Calculated properties

the aqueous cleavage of the Ge-O bond of Ge(OH)3-OSi(OH)3 (a cluster model of SiGe's oxide) by acid hydrolysis with H3O⁺, 3 further explicit waters, etchant at 1 mol/L, associative path by r2SCAN-D4/SMD//B3LYP-D4 (remark: this method missed its lab check; in ωB97M-V/SMD it lies below a neighboring minimum, so is no barrier from that side; probably too high, as the hydronium must stay beside the bond) => Gibbs energy of the first transition state relative to the separated reactants (Ge-O forms, 25 °C) 37.5 kJ/mol, Gibbs energy of the second transition state relative to the separated reactants (H transfer, 25 °C) 53.2 kJ/mol, Gibbs energy of the third transition state relative to the separated reactants (Ge-O breaks and H transfer, 25 °C) 54.4 kJ/mol
oxidation by CH3COOOH in aqueous solution of the Si–Ge bond in SiGe under native oxide (modeled as a Si(OSiH3)3-GeH3 cluster), stepwise oxidation mechanism, 3 additional explicit waters, etchant concentration 1 mol/L by r2SCAN-D4/SMD//B3LYP-D4 (remark: this method missed its lab check; in ωB97M-V/SMD it lies below a neighboring minimum, so is no barrier from that side) => Gibbs energy of the first transition state relative to the separated reactants (Si-O forms and H transfer, 25 °C) 58.2 kJ/mol
splitting of the silicon–hydrogen bond of SiH(GeH3)F–H (a cluster mimicking SiGe) by the HF2⁻ anion in water, 1 M etchant, 3 more waters treated explicitly, associative channel by DLPNO-CCSD(T)/CBS//B3LYP-D4 plus ωB97M-V/SMD solvation (remark: this method missed its lab check; in ωB97M-V/SMD it lies below a neighboring minimum, so is no barrier from that side) => Gibbs energy of the first transition state relative to the separated reactants (Si-F forms and H transfer, 25 °C) 29.2 kJ/mol
the aqueous cleavage of the Si-Br bond of SiH2(SiH3)-Br (a cluster model of silicon after a halogen's etch) by water, 3 further explicit waters, in pure water, associative path by r2SCAN-D4/SMD//B3LYP-D4 (remark: this method missed its lab check; no saddle was found, so a constrained structure stands in for it) => Gibbs energy of the first transition state relative to the separated reactants (Si-O forms, 25 °C) 24.1 kJ/mol
aqueous oxidation of the Si-H bond of Si(OSiH3)3-H (a cluster model of silicon's native oxide) by peracetic acid, stepwise oxidation mechanism, 3 additional explicit waters, etchant concentration 1 mol/L by ωB97M-V/SMD//B3LYP-D4 (remark: this method missed its lab check; in ωB97M-V/SMD it lies below a neighboring minimum, so is no barrier from that side) => Gibbs energy of the first transition state relative to the separated reactants (Si-O forms and H transfer, 25 °C) 72.9 kJ/mol
H3PO4-induced splitting of SiF3-OSiH3 (SiO2 model cluster) at its Si–O bond under aqueous conditions, 1 M etchant, 3 more waters treated explicitly, associative channel by ωB97M-V/C-PCM//B3LYP-D4 (remark: this method missed its lab check; in ωB97M-V/SMD it lies below a neighboring minimum, so is no barrier from that side) => Gibbs energy of the first transition state relative to the separated reactants (Si-O forms, 25 °C) 22.9 kJ/mol, Gibbs energy of the third transition state relative to the separated reactants (H transfer, 25 °C) 17.5 kJ/mol
the aqueous cleavage of the Si-Si bond of SiF2-Si on an edge of a ten-atom cage cut from silicon and capped with H, as on a (100) face (a cluster model of silicon) by OH⁻, 3 further explicit waters, etchant at 1 mol/L, associative path by PBE0-D3(BJ)/SMD//B3LYP-D4 (remark: this method missed its lab check; no saddle was found, so a constrained structure stands in for it) => Gibbs energy of the first transition state relative to the separated reactants (Si-O forms and H transfer, 25 °C) 45.7 kJ/mol, Gibbs energy of the second transition state relative to the separated reactants (Si-Si breaks, 25 °C) -25.9 kJ/mol
the aqueous cleavage of the Sn-O bond of Sn(CH3)(OH)2-OSn(OH)2CH3 (a cluster model of a tin-oxo resist) by HF2⁻, 3 further explicit waters, etchant at 1 mol/L, a path on which the metal first binds the new group by r2SCAN-D4/SMD//B3LYP-D4 (remark: this method missed its lab check; in ωB97M-V/SMD it lies below a neighboring minimum, so is no barrier from that side; includes the metal's uptake of water; the metal may hold too few waters; forms with a further bridge, which can be much lower, were left out) => Gibbs energy of the first transition state relative to the separated reactants (Sn-F forms and H transfer, 25 °C) 0.7 kJ/mol
aqueous-phase oxidation of Ga(OH)2(H2O)-PH2 (a cluster representing GaP) at the Ga-P bond by the HO2⁻ ion, stepwise oxidation mechanism, 3 additional explicit waters, etchant concentration 1 mol/L by ωB97M-V/SMD//B3LYP-D4 (remark: this method missed its lab check; probably too high, as this functional overestimates saddles with a long O-O bond; includes the metal's uptake of water; the metal may hold too few waters) => Gibbs energy of the first transition state relative to the separated reactants (P-O forms and O-O breaks, 25 °C) 60.6 kJ/mol
aqueous cleavage of the Si-O bond of Si(OH)-O at a corner of the cube Si8O12, whose other corners bear H (a cluster model of SiO2) by HF2⁻, 1 M etchant, 3 more waters treated explicitly, associative channel by r2SCAN-D4/SMD//B3LYP-D4 (remark: this method missed its lab check; in ωB97M-V/SMD it lies below a neighboring minimum, so is no barrier from that side) => Gibbs energy of the first transition state relative to the separated reactants (Si-F forms, 25 °C) 10.8 kJ/mol
aqueous oxidation of the Si-Si bond of SiHF-Si on an edge of a ten-atom cage cut from silicon and capped with H, as on a (100) face (a cluster model of silicon) by peracetic acid, stepwise oxidation mechanism, 3 additional explicit waters, etchant concentration 1 mol/L by LC-ωPBE-D3(BJ)/SMD//B3LYP-D4 (remark: this method missed its lab check; in ωB97M-V/SMD it lies below a neighboring minimum, so is no barrier from that side) => Gibbs energy of the first transition state relative to the separated reactants (Si-O forms and H transfer, 25 °C) 30.9 kJ/mol
the aqueous cleavage of the Si-Si bond of SiF-Si under the dimer of a nine-atom cage cut from Si(100) and capped with H (a cluster model of silicon) by F⁻, 3 further explicit waters, etchant at 1 mol/L, associative path by PBE0-D3(BJ)/SMD//B3LYP-D4 (remark: this method missed its lab check; in ωB97M-V/SMD it lies below a neighboring minimum, so is no barrier from that side) => Gibbs energy of the first transition state relative to the separated reactants (Si-F forms, 25 °C) 34.4 kJ/mol
Si–N bond-breaking reaction between H3PO4 and Si(NH2)F2-NHSiH3 (silicon nitride in the cluster approximation) under aqueous conditions, 1 M etchant, 3 more waters treated explicitly, associative channel by ωB97M-V/SMD//B3LYP-D4 (remark: this method missed its lab check; the vibrations don't confirm a saddle) => Gibbs energy of the first transition state relative to the separated reactants (Si-O forms, 25 °C) 35.8 kJ/mol
the aqueous cleavage of the Ge-O bond of GeH2(GeH3)-OH (a cluster model of germanium) by F⁻, 3 further explicit waters, etchant at 1 mol/L, associative path by r2SCAN-D4/SMD//B3LYP-D4 (remark: this method missed its lab check; no saddle was found, so a constrained structure stands in for it) => Gibbs energy of the first transition state relative to the separated reactants (Ge-F forms, 25 °C) 64.8 kJ/mol, Gibbs energy of the second transition state relative to the separated reactants (Ge-O breaks, 25 °C) 75.1 kJ/mol
the aqueous cleavage of the Ga-O bond of Ga(OH)2(H2O)-OGa(OH)2(H2O) (a cluster model of Ga2O3) by H2O2 (keeping its O-O bond), 3 further explicit waters, etchant at 1 mol/L, a path on which the metal first binds the new group by ωB97M-V/SMD//B3LYP-D4 (remark: this method missed its lab check; in ωB97M-V/SMD it lies below a neighboring minimum, so is no barrier from that side; includes the metal's uptake of water; the metal may hold too few waters; forms with a further bridge, which can be much lower, were left out) => Gibbs energy of the first transition state relative to the separated reactants (Ga-O forms, 25 °C) 15.5 kJ/mol, Gibbs energy of the second transition state relative to the separated reactants (2 H transfers, 25 °C) 16.8 kJ/mol
aqueous cleavage of the Sn-O bond of Sn(CH3)(OH)2-OSn(OH)2CH3 (a cluster model of a tin-oxo resist) by Cl⁻, 3 additional explicit water molecules, 1 M etchant, pathway in which the metal first binds the incoming group by LC-ωPBE-D3(BJ)/SMD//B3LYP-D4 (remark: this method missed its lab check; in ωB97M-V/SMD it lies below a neighboring minimum, so is no barrier from that side; includes the metal's uptake of water; the metal may hold too few waters; forms with a further bridge, which can be much lower, were left out) => Gibbs energy of the first transition state relative to the separated reactants (Sn-Cl forms, 25 °C) 9.7 kJ/mol
Si-Ge bond breaking by OH⁻(aq) in SiGe modeled as a Si(GeH3)F2-GeH3 cluster, 1 M etchant, 3 more waters treated explicitly, associative channel by LC-ωPBE-D3(BJ)/SMD//B3LYP-D4 (remark: this method missed its lab check; in ωB97M-V/SMD it lies below a neighboring minimum, so is no barrier from that side) => Gibbs energy of the first transition state relative to the separated reactants (Si-O forms and 2 H transfers, 25 °C) 39.7 kJ/mol
oxidative attack of H2O2 on the Si–Si bond of Si(OH)2F–SiH3 (a cluster representing silicon) in water, stepwise oxidation mechanism, 3 additional explicit waters, etchant concentration 1 mol/L by ωB97M-V/C-PCM//B3LYP-D4 (remark: this method missed its lab check; in ωB97M-V/SMD it lies below a neighboring minimum, so is no barrier from that side) => Gibbs energy of the first transition state relative to the separated reactants (Si-O forms and H transfer, 25 °C) 45.5 kJ/mol
aqueous H2O2 oxidation of the Si–H bond in the SiGe model cluster Si(GeH3)3–H, stepwise oxidation mechanism, 3 additional explicit waters, etchant concentration 1 mol/L by PBE0-D3(BJ)/SMD//B3LYP-D4 (remark: this method missed its lab check; in ωB97M-V/SMD it lies below a neighboring minimum, so is no barrier from that side) => Gibbs energy of the first transition state relative to the separated reactants (Si-O forms and 2 H transfers, 25 °C) 96.3 kJ/mol
NH3-assisted hydrolysis of the Ge–Ge bond in the germanium cluster model GeH2(GeH3)-GeH3 in aqueous solution, extra explicit H2O: 3, etchant: 1 mol/L, pathway: direct, no adduct by PBE0-D3(BJ)/SMD//B3LYP-D4 (remark: this method missed its lab check; no saddle was found, so a constrained structure stands in for it) => Gibbs energy of the first transition state relative to the separated reactants (Ge-O forms, Ge-Ge breaks and H transfer, 25 °C) 130.2 kJ/mol
splitting of Si(OH)2F-OSiH3 (SiO2 model cluster) at the Si–O bond by H2O2 (its O–O bond remaining unbroken) under aqueous conditions, 1 M etchant, 3 more waters treated explicitly, associative channel by r2SCAN-D4/SMD//B3LYP-D4 (remark: this method missed its lab check; in ωB97M-V/SMD it lies below a neighboring minimum, so is no barrier from that side) => Gibbs energy of the first transition state relative to the separated reactants (Si-O forms and H transfer, 25 °C) 35.9 kJ/mol
aqueous cleavage of the In-O bond of In(OH)2(H2O)-OSn(OH)3 (a cluster model of an oxide of In, Ga, Zn or Sn, such as IGZO or ITO) by H3PO4, 3 additional explicit water molecules, 1 M etchant, pathway in which the metal first binds the incoming group by r2SCAN-D4/SMD//B3LYP-D4 (remark: this method missed its lab check; in ωB97M-V/SMD it lies below a neighboring minimum, so is no barrier from that side; includes the metal's uptake of water; the metal may hold too few waters; forms with a further bridge, which can be much lower, were left out) => Gibbs energy of the first transition state relative to the separated reactants (In-O forms, 25 °C) -96.1 kJ/mol
aqueous cleavage of the Si-O bond of Si(CH2SiH3)(OH)2-OSiH3 (a cluster model of a low-k film or a silane's monolayer) by water, in neat water with 3 additional explicit waters, associative route by LC-ωPBE-D3(BJ)/SMD//B3LYP-D4 (remark: this method missed its lab check; in ωB97M-V/SMD it lies below a neighboring minimum, so is no barrier from that side) => Gibbs energy of the first transition state relative to the separated reactants (Si-O forms and 2 H transfers, 25 °C) 98.3 kJ/mol, Gibbs energy of the second transition state relative to the separated reactants (Si-O breaks and H transfer, 25 °C) 95.3 kJ/mol
OH⁻ attack on Si(SiH3)3–F (molecular model of silicon after a halogen etch) in water with rupture of the Si–F bond, 1 further explicit water, etchant at 1 mol/L, associative path by LC-ωPBE-D3(BJ)/SMD//B3LYP-D4 (remark: this method missed its lab check; no saddle was found, so a constrained structure stands in for it; with so few waters the separated reactants lie too high, so the etchant seems too reactive) => Gibbs energy of the first transition state relative to the separated reactants (Si-O forms and H transfer, 25 °C) 31.8 kJ/mol
the aqueous cleavage of the Ge-Ge bond of Ge(GeH3)2F-GeH3 (a cluster model of germanium) by HF2⁻, 3 further explicit waters, etchant at 1 mol/L, associative path by ωB97M-V/C-PCM//B3LYP-D4 (remark: this method missed its lab check; no saddle was found, so a constrained structure stands in for it) => Gibbs energy of the first transition state relative to the separated reactants (Ge-F forms, 25 °C) 49.1 kJ/mol
Ge–Ge scission by HF in aqueous media (germanium modeled as the GeH(OH)2–GeH3 cluster), 1 M etchant, 3 more waters treated explicitly, associative channel by ωB97M-V/C-PCM//B3LYP-D4 (remark: this method missed its lab check; in ωB97M-V/SMD it lies below a neighboring minimum, so is no barrier from that side) => Gibbs energy of the first transition state relative to the separated reactants (Ge-F forms and 2 H transfers, 25 °C) 56.7 kJ/mol, Gibbs energy of the third transition state relative to the separated reactants (H transfer, 25 °C) 132.5 kJ/mol
cleavage of the Si–Si bond in the Si cluster model Si(SiH3)F2-SiH3 by aqueous H2F3⁻, 1 M etchant, 3 more waters treated explicitly, associative channel by PBE0-D3(BJ)/SMD//B3LYP-D4 (remark: this method missed its lab check; no saddle was found, so a constrained structure stands in for it) => Gibbs energy of the first transition state relative to the separated reactants (Si-F forms and H transfer, 25 °C) 32.9 kJ/mol, Gibbs energy of the second transition state relative to the separated reactants (Si-Si breaks, 25 °C) 72.1 kJ/mol
splitting of the germanium–hydrogen bond of Ge(SiH3)F2–H (a cluster mimicking SiGe) by the OH⁻ anion in water, 1 M etchant, 3 more waters treated explicitly, associative channel by ωB97M-V/C-PCM//B3LYP-D4 (remark: this method missed its lab check; no saddle was found, so a constrained structure stands in for it) => Gibbs energy of the first transition state relative to the separated reactants (Ge-O forms and H transfer, 25 °C) 36.3 kJ/mol, Gibbs energy of the second transition state relative to the separated reactants (Ge-H breaks, 25 °C) 70.3 kJ/mol
the aqueous cleavage of the Si-N bond of SiF3-N(SiH3)2 (a cluster model of silicon nitride) by F⁻, 3 further explicit waters, etchant at 1 mol/L, associative path by PBE0-D3(BJ)/SMD//B3LYP-D4 (remark: this method missed its lab check; no saddle was found, so a constrained structure stands in for it; in ωB97M-V/SMD it lies below a neighboring minimum, so is no barrier from that side) => Gibbs energy of the first transition state relative to the separated reactants (Si-F forms, 25 °C) 36.4 kJ/mol
the aqueous cleavage of the Si-Si bond of Si(OH)3-SiH2OH (a cluster model of silicon) by water, 3 further explicit waters, in pure water, associative path by PBE0-D3(BJ)/SMD//B3LYP-D4 (remark: this method missed its lab check; in ωB97M-V/SMD it lies below a neighboring minimum, so is no barrier from that side) => Gibbs energy of the first transition state relative to the separated reactants (Si-O forms and 2 H transfers, 25 °C) 75.8 kJ/mol, Gibbs energy of the second transition state relative to the separated reactants (H transfer, 25 °C) 78.6 kJ/mol
breaking of the Si-Si bond by OH⁻ in aqueous solution (silicon below its native oxide modeled as the cluster Si(OSiH3)2(SiH3)-SiH3), 1 M etchant, 3 more waters treated explicitly, associative channel by ωB97M-V/C-PCM//B3LYP-D4 (remark: this method missed its lab check; in ωB97M-V/SMD it lies below a neighboring minimum, so is no barrier from that side) => Gibbs energy of the first transition state relative to the separated reactants (Si-O forms and H transfer, 25 °C) 33.9 kJ/mol
Si-O bond breaking by H2PO4⁻(aq) in SiO2 modeled as a Si(OSiH3)2F-OSiH3 cluster, 1 M etchant, 3 more waters treated explicitly, associative channel by LC-ωPBE-D3(BJ)/SMD//B3LYP-D4 (remark: this method missed its lab check; in ωB97M-V/SMD it lies below a neighboring minimum, so is no barrier from that side) => Gibbs energy of the first transition state relative to the separated reactants (Si-O forms, 25 °C) 31.0 kJ/mol